Simulation summary

Calculations on a (0001) film of Li (about 10 Å thick) with DFT-LDA yield a work function of 3.45 eV.